Calculated properties

Sr2Sb2Te (space group I4/mmm), (101) facet, 8.3-Å-thick slab by HISS -> ionisation energy 3.04 eV
NiCu2Sn4 (space group C2/m), (001) facet, 10.3-Å-thick slab by HSE12 -> mean density of states in a window of roughly ±0.2 eV centred on E_F 0.275 states/eV per atom
PtAuGa2 (space group Pmc2_1), (110) facet, 9.3-Å-thick slab by SevenNet-0 (machine-learned potential) -> surface formation energy 0.67 J/m²
Cd5Zn2S6Se (space group R3m), Se_{i}^{×} defect, vs. pure elements, 42 atoms/cell by optB88-vdW (remark: doubtful: it includes the strain energy of another functional's geometry) -> formation enthalpy 2.02 eV
RuAg2SOF4 (space group Cm) by PBE0 -> computed band gap 1.40 eV
TiZrTaSe6 (space group R3) by rVV10 -> ΔE_f -1.03 eV atom⁻¹
SrCu2O3 (space group Cmmm), F substituting for O (3-fold site), 1 in 18 by HSE12s -> mean density of states in a window of roughly ±0.4 eV centred on E_F 0.240 states/eV per atom
InAl5As6 (space group C2), (100) facet, 12.2-Å-thick slab by HSE06 hybrid DFT -> computed minimum direct energy gap 1.747 eV